First-principles data

r2SCAN with a full core hole predicts that an O atom (neighbours Ga at 1.90 Å (which has 5 O), Ga at 1.91 Å (4 O), In at 2.25 Å (6 O), In at 2.43 Å (6 O); 3.97 Å from the defect) at an O vacancy (charge +2; the missing O was bonded to 1 In and 2 Ga; nearest metals Ga at 2.1 Å, In at 2.4 Å, Ga at 2.6 Å, In at 3.3 Å and In at 3.3 Å) in amorphous In-Ga oxide (In:Ga = 2:1) (1 eV broadening, energy scale calibrated to ZnO's measured peak) (remark: such values missed their lab check; a learned potential made the glass) has an O K-edge XANES onset energy at σ = 0.25 Mb of 532.25 eV, a centre of gravity of the oxygen K-edge X-ray absorption spectrum over 528–548 eV of 538.75 eV, an O K-edge XAS peak position (1st of 3 peaks) of 533.8 eV, an energy of the 2nd of 3 maxima in the oxygen K-edge X-ray absorption spectrum of 537.7 eV and an E_peak (O K-edge absorption, peak 3 of 3) of 544.4 eV.

LAK with a full core hole on r2SCAN geometries predicts that an O atom (neighbours Ga at 1.83 Å (which has 4 O), Ga at 1.99 Å (5 O), In at 2.18 Å (6 O)) in amorphous 2:3:1 indium-gallium-zinc oxide (non-defective cell, melt-quench realization 7, spectrum broadened by 1 eV, photon energies calibrated using the experimental ZnO peak) (remark: such values missed their lab check; a learned potential made the glass) has an O K-edge XANES onset energy at σ = 0.25 Mb of 532.00 eV, a centre of gravity of the oxygen K-edge X-ray absorption spectrum over 528–548 eV of 538.73 eV, an O K-edge XAS peak position (1st of 4 peaks) of 533.5 eV, an energy of the 2nd of 4 maxima in the oxygen K-edge X-ray absorption spectrum of 538.5 eV, an E_peak (O K-edge absorption, peak 3 of 4) of 540.1 eV and a photon energy of the 4th of 4 absorption maxima at the oxygen K edge of 546.3 eV.

r2SCAN with half a core hole gives an O atom (neighbours Ga at 1.86 Å (which has 4 O), Ga at 1.88 Å (5 O), Zn at 1.96 Å (4 O)) in amorphous Ga-Zn oxide (Ga:Zn = 1:2) (defect-free, quenched sample 5, 1 eV broadening, energy scale calibrated to ZnO's measured peak) (remark: such values missed their lab check; a learned potential made the glass) an O K-edge XANES onset energy at σ = 0.25 Mb of 532.64 eV, a centre of gravity of the oxygen K-edge X-ray absorption spectrum over 528–548 eV of 539.29 eV, an O K-edge XAS peak position (1st of 2 peaks) of 535.0 eV and an energy of the 2nd of 2 maxima in the oxygen K-edge X-ray absorption spectrum of 536.6 eV.

LAK with a full core hole on r2SCAN geometries gives an O atom (neighbours Zn at 1.88 Å (which has 3 O), Zn at 1.90 Å (4 O), Zn at 1.92 Å (4 O); 3.35 Å from the defect) at an O vacancy (charge 0; the missing O was bonded to 4 Zn; nearest metals Zn at 1.6 Å, Zn at 1.7 Å, Zn at 1.8 Å, Zn at 2.0 Å and Zn at 3.4 Å) in amorphous InZnO_x (In/Zn = 1/5) (broadened by 1 eV, energy scale aligned to the experimental peak of ZnO) (remark: such values missed their lab check; a learned potential made the glass) an O K-edge XANES onset energy at σ = 0.25 Mb of 531.12 eV, a centre of gravity of the oxygen K-edge X-ray absorption spectrum over 528–548 eV of 538.54 eV, an O K-edge XAS peak position (1st of 4 peaks) of 534.8 eV, an energy of the 2nd of 4 maxima in the oxygen K-edge X-ray absorption spectrum of 539.0 eV, an E_peak (O K-edge absorption, peak 3 of 4) of 544.0 eV and a photon energy of the 4th of 4 absorption maxima at the oxygen K edge of 545.9 eV.

r2SCAN with a full core hole gives an O atom (neighbours In at 2.05 Å (which has 6 O), In at 2.05 Å (6 O), In at 2.11 Å (6 O)) in amorphous 3:1:1 indium-gallium-zinc oxide (non-defective cell, melt-quench realization 7, spectrum broadened by 1 eV, photon energies calibrated using the experimental ZnO peak) (remark: such values missed their lab check; a learned potential made the glass) an O K-edge XANES onset energy at σ = 0.25 Mb of 531.33 eV, a centre of gravity of the oxygen K-edge X-ray absorption spectrum over 528–548 eV of 538.42 eV, an O K-edge XAS peak position (1st of 3 peaks) of 532.9 eV, an energy of the 2nd of 3 maxima in the oxygen K-edge X-ray absorption spectrum of 535.2 eV and an E_peak (O K-edge absorption, peak 3 of 3) of 538.2 eV.

r2SCAN with half a core hole predicts that an O atom (neighbours In at 2.17 Å (which has 6 O), In at 2.18 Å (4 O), In at 2.21 Å (6 O), In at 2.25 Å (5 O); 2.41 Å from the defect) at an O vacancy (charge 0; the missing O was bonded to 4 In; nearest metals In at 1.9 Å, In at 1.9 Å, In at 2.3 Å, In at 2.4 Å and In at 3.8 Å) in amorphous InZnO_x (In/Zn = 5/1) (broadened by 1 eV, energy scale aligned to the experimental peak of ZnO) (remark: such values missed their lab check; a learned potential made the glass; it may ionize in a larger cell) has an O K-edge XANES onset energy at σ = 0.25 Mb of 531.03 eV, a centre of gravity of the oxygen K-edge X-ray absorption spectrum over 528–548 eV of 537.96 eV, an O K-edge XAS peak position (1st of 2 peaks) of 534.3 eV and an energy of the 2nd of 2 maxima in the oxygen K-edge X-ray absorption spectrum of 537.4 eV.

LAK with a full core hole on r2SCAN geometries gives an O atom (of a hydroxyl; neighbours Ga at 1.89 Å (which has 4 O), Ga at 1.97 Å (5 O); H at 0.984 Å; 0.98 Å from the defect) at interstitial H (charge +1; as a hydroxyl; nearest metals Ga at 2.3 Å, Ga at 2.4 Å, In at 2.8 Å, Ga at 2.9 Å and In at 3.0 Å) in amorphous 1:2:1 indium-gallium-zinc oxide (broadened by 1 eV, energy scale aligned to the experimental peak of ZnO) (remark: such values missed their lab check; a learned potential made the glass; includes a lasting rearrangement of the glass) an O K-edge XANES onset energy at σ = 0.25 Mb of 534.24 eV, a centre of gravity of the oxygen K-edge X-ray absorption spectrum over 528–548 eV of 539.30 eV, an O K-edge XAS peak position (1st of 2 peaks) of 537.2 eV and an energy of the 2nd of 2 maxima in the oxygen K-edge X-ray absorption spectrum of 542.2 eV.

r2SCAN with a full core hole gives an O atom (of a hydroxyl; neighbours Ga at 1.88 Å (which has 4 O), Zn at 2.07 Å (5 O), Zn at 2.27 Å (5 O); H at 1.001 Å; 1.0 Å from the defect) at interstitial H (charge +1; as a hydroxyl; nearest metals Ga at 2.2 Å, Zn at 2.4 Å, Zn at 2.5 Å, Zn at 2.6 Å and Ga at 2.7 Å) in amorphous GaZnO_x (Ga/Zn = 1/1) (broadened by 1 eV, energy scale aligned to the experimental peak of ZnO) (remark: such values missed their lab check; a learned potential made the glass) an O K-edge XANES onset energy at σ = 0.25 Mb of 534.02 eV, a centre of gravity of the oxygen K-edge X-ray absorption spectrum over 528–548 eV of 539.44 eV and an E_peak of the O K-edge absorption (single peak) of 537.7 eV.

r2SCAN with a full core hole predicts that an O atom (neighbours Ga at 1.83 Å (which has 4 O), Ga at 1.99 Å (5 O), Zn at 2.09 Å (4 O); 3.23 Å from the defect) at an O vacancy (charge 0; the missing O was bonded to 2 Ga and 1 Zn; nearest metals Zn at 1.3 Å, Ga at 1.5 Å, Ga at 2.9 Å, Ga at 3.2 Å and Ga at 3.3 Å) in amorphous In-Ga-Zn oxide (In:Ga:Zn = 1:4:1) (1 eV broadening, energy scale calibrated to ZnO's measured peak) (remark: such values missed their lab check; a learned potential made the glass) has an O K-edge XANES onset energy at σ = 0.25 Mb of 531.77 eV, a centre of gravity of the oxygen K-edge X-ray absorption spectrum over 528–548 eV of 538.50 eV, an O K-edge XAS peak position (1st of 3 peaks) of 534.0 eV, an energy of the 2nd of 3 maxima in the oxygen K-edge X-ray absorption spectrum of 539.1 eV and an E_peak (O K-edge absorption, peak 3 of 3) of 544.2 eV.

LAK with a full core hole on r2SCAN geometries gives an O atom (neighbours Ga at 1.85 Å (which has 4 O), Ga at 1.86 Å (4 O), In at 2.11 Å (5 O)) in amorphous InGaO_x (In/Ga = 1/2) (non-defective cell, melt-quench realization 8, spectrum broadened by 1 eV, photon energies calibrated using the experimental ZnO peak) (remark: such values missed their lab check; a learned potential made the glass) an O K-edge XANES onset energy at σ = 0.25 Mb of 532.81 eV, a centre of gravity of the oxygen K-edge X-ray absorption spectrum over 528–548 eV of 538.66 eV, an O K-edge XAS peak position (1st of 4 peaks) of 534.6 eV, an energy of the 2nd of 4 maxima in the oxygen K-edge X-ray absorption spectrum of 537.1 eV, an E_peak (O K-edge absorption, peak 3 of 4) of 542.6 eV and a photon energy of the 4th of 4 absorption maxima at the oxygen K edge of 547.0 eV.

r2SCAN with half a core hole gives an O atom (neighbours Ga at 1.84 Å (which has 4 O), Ga at 1.86 Å (5 O), Ga at 2.04 Å (5 O)) in a-Ga2O3 (non-defective cell, melt-quench realization 5, spectrum broadened by 1 eV, photon energies calibrated using the experimental ZnO peak) (remark: such values missed their lab check; a learned potential made the glass) an O K-edge XANES onset energy at σ = 0.25 Mb of 532.96 eV, a centre of gravity of the oxygen K-edge X-ray absorption spectrum over 528–548 eV of 539.21 eV, an O K-edge XAS peak position (1st of 3 peaks) of 535.2 eV, an energy of the 2nd of 3 maxima in the oxygen K-edge X-ray absorption spectrum of 537.8 eV and an E_peak (O K-edge absorption, peak 3 of 3) of 540.6 eV.

r2SCAN with a full core hole gives an O atom (neighbours Ga at 1.85 Å (which has 4 O), Zn at 1.90 Å (4 O), Ga at 1.93 Å (3 O); 3.07 Å from the defect) at an O vacancy (charge 0; the missing O was bonded to 1 Ga and 2 Zn; nearest metals Zn at 1.6 Å, Ga at 1.6 Å, Zn at 2.1 Å, Zn at 3.3 Å and Ga at 3.3 Å) in amorphous In-Ga-Zn oxide (In:Ga:Zn = 1:1:2) (1 eV broadening, energy scale calibrated to ZnO's measured peak) (remark: such values missed their lab check; a learned potential made the glass; includes a lasting rearrangement of the glass) an O K-edge XANES onset energy at σ = 0.25 Mb of 532.08 eV, a centre of gravity of the oxygen K-edge X-ray absorption spectrum over 528–548 eV of 538.63 eV, an O K-edge XAS peak position (1st of 2 peaks) of 536.1 eV and an energy of the 2nd of 2 maxima in the oxygen K-edge X-ray absorption spectrum of 539.3 eV.

LAK with a full core hole on r2SCAN geometries predicts that the O atom (of those within 4 Å) whose 1s level changes most at an O vacancy (charge +2) in amorphous 2:1:1 indium-gallium-zinc oxide (remark: such values missed their lab check; a learned potential made the glass; some sites aren't minima in HSE06; some sites include a lasting rearrangement of the glass) has a ⟨E_onset⟩ of the O K edge (mean of 34 sites, σ_abs = 0.25 Mb, broadening 1 eV, aligned to exp. ZnO peak) of 531.64 eV, an O K-edge onset (σ = 0.25 Mb, 1 eV broadening, calibrated to expt. ZnO peak, min. of 34 sites) of 530.07 eV, a highest O K-edge XAS onset energy among 34 sites (at a cross section of 0.25 Mb, broadened by 1 eV, aligned to the experimental ZnO peak) of 532.72 eV, a 1σ width of the distribution of O K-edge absorption onset energies over 34 sites of 0.50 eV, a photon energy at which the O K-edge cross-section first reaches 0.25 Mb, averaged over the 4 sites bonded to 2 In and 1 Ga (1 eV broadening, calibrated to the measured ZnO peak) of 531.71 eV and an O K-edge onset for O bonded to 2 In + 1 Ga + 1 Zn (σ = 0.25 Mb, 1 eV broadening, calibrated to expt. ZnO peak, avg. of 4 sites) of 531.90 eV.

r2SCAN with a full core hole predicts that an O atom (neighbours Ga at 1.85 Å (which has 4 O), In at 2.19 Å (6 O), In at 2.24 Å (6 O), In at 2.39 Å (6 O)) in amorphous In-Ga-Zn oxide (In:Ga:Zn = 2:1:3) (defect-free, quenched sample 1, 1 eV broadening, energy scale calibrated to ZnO's measured peak) (remark: such values missed their lab check; a learned potential made the glass) has an O K-edge XANES onset energy at σ = 0.25 Mb of 532.24 eV, a centre of gravity of the oxygen K-edge X-ray absorption spectrum over 528–548 eV of 538.18 eV, an O K-edge XAS peak position (1st of 2 peaks) of 534.0 eV and an energy of the 2nd of 2 maxima in the oxygen K-edge X-ray absorption spectrum of 537.6 eV.

r2SCAN with a full core hole predicts that an O atom (neighbours Ga at 1.86 Å (which has 4 O), Ga at 1.86 Å (4 O), Ga at 1.95 Å (5 O)) in amorphous GaZnO_x (Ga/Zn = 5/1) (quench 4, defect-free, rearranged to lower energy, 1 eV broadening, energies calibrated to expt. ZnO peak) (remark: such values missed their lab check; a learned potential made the glass) has an O K-edge XANES onset energy at σ = 0.25 Mb of 532.78 eV, a centre of gravity of the oxygen K-edge X-ray absorption spectrum over 528–548 eV of 538.88 eV, an O K-edge XAS peak position (1st of 4 peaks) of 534.2 eV, an energy of the 2nd of 4 maxima in the oxygen K-edge X-ray absorption spectrum of 537.3 eV, an E_peak (O K-edge absorption, peak 3 of 4) of 538.8 eV and a photon energy of the 4th of 4 absorption maxima at the oxygen K edge of 545.7 eV.

r2SCAN with a full core hole predicts that an O atom (neighbours Ga at 1.86 Å (which has 4 O), Zn at 1.99 Å (5 O), Zn at 2.06 Å (5 O), In at 2.34 Å (6 O)) in a-InGaZnO4 at a low density of 5.24 g/cm³ (non-defective cell, melt-quench realization 5, spectrum broadened by 1 eV, photon energies calibrated using the experimental ZnO peak) (remark: such values missed their lab check; a learned potential made the glass) has an O K-edge XANES onset energy at σ = 0.25 Mb of 532.20 eV, a centre of gravity of the oxygen K-edge X-ray absorption spectrum over 528–548 eV of 538.56 eV, an O K-edge XAS peak position (1st of 2 peaks) of 534.6 eV and an energy of the 2nd of 2 maxima in the oxygen K-edge X-ray absorption spectrum of 538.5 eV.

r2SCAN with half a core hole gives an O atom (neighbours In at 2.09 Å (which has 5 O), Zn at 2.11 Å (5 O), In at 2.12 Å (5 O), In at 2.19 Å (6 O)) in amorphous InZnO_x (In/Zn = 1/1) (non-defective cell, melt-quench realization 6, spectrum broadened by 1 eV, photon energies calibrated using the experimental ZnO peak) (remark: such values missed their lab check; a learned potential made the glass) an O K-edge XANES onset energy at σ = 0.25 Mb of 531.88 eV, a centre of gravity of the oxygen K-edge X-ray absorption spectrum over 528–548 eV of 538.55 eV, an O K-edge XAS peak position (1st of 3 peaks) of 534.6 eV, an energy of the 2nd of 3 maxima in the oxygen K-edge X-ray absorption spectrum of 536.8 eV and an E_peak (O K-edge absorption, peak 3 of 3) of 539.5 eV.

r2SCAN with half a core hole gives an O atom (neighbours Ga at 1.85 Å (which has 4 O), In at 2.19 Å (6 O), In at 2.22 Å (4 O); 3.24 Å from the defect) at an O vacancy (charge 0; the missing O was bonded to 3 In and 1 Zn; nearest metals In at 1.9 Å, Zn at 1.9 Å, In at 2.1 Å, In at 3.2 Å and Zn at 3.5 Å) in amorphous 3:2:1 indium-gallium-zinc oxide (broadened by 1 eV, energy scale aligned to the experimental peak of ZnO) (remark: such values missed their lab check; a learned potential made the glass; it may ionize in a larger cell) an O K-edge XANES onset energy at σ = 0.25 Mb of 531.29 eV, a centre of gravity of the oxygen K-edge X-ray absorption spectrum over 528–548 eV of 538.21 eV, an O K-edge XAS peak position (1st of 3 peaks) of 534.0 eV, an energy of the 2nd of 3 maxima in the oxygen K-edge X-ray absorption spectrum of 536.3 eV and an E_peak (O K-edge absorption, peak 3 of 3) of 544.2 eV.

LAK with a full core hole on r2SCAN geometries gives an O atom (neighbours Zn at 1.94 Å (which has 4 O), In at 2.11 Å (6 O), In at 2.15 Å (5 O)) in amorphous InZnO_x (In/Zn = 2/1) (non-defective cell, melt-quench realization 3, spectrum broadened by 1 eV, photon energies calibrated using the experimental ZnO peak) (remark: such values missed their lab check; a learned potential made the glass) an O K-edge XANES onset energy at σ = 0.25 Mb of 531.01 eV, a centre of gravity of the oxygen K-edge X-ray absorption spectrum over 528–548 eV of 538.17 eV, an O K-edge XAS peak position (1st of 2 peaks) of 533.4 eV and an energy of the 2nd of 2 maxima in the oxygen K-edge X-ray absorption spectrum of 537.9 eV.

r2SCAN with a full core hole gives an O atom (neighbours Ga at 1.80 Å (which has 4 O), Zn at 1.90 Å (4 O), Zn at 1.97 Å (5 O)) in amorphous Ga-Zn oxide (Ga:Zn = 2:1) (defect-free, quenched sample 7, 1 eV broadening, energy scale calibrated to ZnO's measured peak) (remark: such values missed their lab check; a learned potential made the glass) an O K-edge XANES onset energy at σ = 0.25 Mb of 531.99 eV, a centre of gravity of the oxygen K-edge X-ray absorption spectrum over 528–548 eV of 539.14 eV, an O K-edge XAS peak position (1st of 3 peaks) of 534.2 eV, an energy of the 2nd of 3 maxima in the oxygen K-edge X-ray absorption spectrum of 537.1 eV and an E_peak (O K-edge absorption, peak 3 of 3) of 545.6 eV.

r2SCAN with half a core hole predicts that an O atom (neighbours Zn at 1.92 Å (which has 4 O), Zn at 1.93 Å (4 O), In at 2.08 Å (6 O)) in amorphous InZnO_x (In/Zn = 1/2) (non-defective cell, melt-quench realization 4, spectrum broadened by 1 eV, photon energies calibrated using the experimental ZnO peak) (remark: such values missed their lab check; a learned potential made the glass) has an O K-edge XANES onset energy at σ = 0.25 Mb of 531.30 eV, a centre of gravity of the oxygen K-edge X-ray absorption spectrum over 528–548 eV of 538.54 eV, an O K-edge XAS peak position (1st of 3 peaks) of 534.5 eV, an energy of the 2nd of 3 maxima in the oxygen K-edge X-ray absorption spectrum of 538.1 eV and an E_peak (O K-edge absorption, peak 3 of 3) of 541.2 eV.

LAK with a full core hole on r2SCAN geometries gives an O atom (neighbours Ga at 1.82 Å (which has 5 O), Ga at 1.89 Å (5 O), Ga at 1.92 Å (5 O)) in amorphous InGaO_x (In/Ga = 1/5) (non-defective cell, melt-quench realization 7, spectrum broadened by 1 eV, photon energies calibrated using the experimental ZnO peak) (remark: such values missed their lab check; a learned potential made the glass) an O K-edge XANES onset energy at σ = 0.25 Mb of 532.61 eV, a centre of gravity of the oxygen K-edge X-ray absorption spectrum over 528–548 eV of 539.71 eV, an O K-edge XAS peak position (1st of 3 peaks) of 534.1 eV, an energy of the 2nd of 3 maxima in the oxygen K-edge X-ray absorption spectrum of 538.5 eV and an E_peak (O K-edge absorption, peak 3 of 3) of 541.8 eV.

r2SCAN with a full core hole gives the mean spectrum of 64 random O atoms in amorphous 1:3:6 indium-gallium-zinc oxide (pristine, broadened by 1 eV, energies aligned to the experimental peak of ZnO) (remark: such values missed their lab check; a learned potential made the glass) an O K-edge XANES onset energy at σ = 0.25 Mb of 532.19 eV, a centre of gravity of the oxygen K-edge X-ray absorption spectrum over 528–548 eV of 538.59 eV and an E_peak of the O K-edge absorption (single peak) of 534.8 eV.

r2SCAN with half a core hole gives an O atom (of a hydroxyl; neighbours Zn at 2.03 Å (which has 4 O), In at 2.15 Å (6 O), In at 2.29 Å (6 O); H at 1.011 Å; 1.01 Å from the defect) at interstitial H (charge +1; as a hydroxyl; nearest metals In at 2.6 Å, Zn at 2.7 Å, In at 2.7 Å, Ga at 2.7 Å and In at 3.0 Å) in amorphous In-Ga-Zn oxide (In:Ga:Zn = 2:1:2) (1 eV broadening, energy scale calibrated to ZnO's measured peak) (remark: such values missed their lab check; a learned potential made the glass) an O K-edge XANES onset energy at σ = 0.25 Mb of 533.70 eV, a centre of gravity of the oxygen K-edge X-ray absorption spectrum over 528–548 eV of 540.03 eV, an O K-edge XAS peak position (1st of 2 peaks) of 535.6 eV and an energy of the 2nd of 2 maxima in the oxygen K-edge X-ray absorption spectrum of 541.1 eV.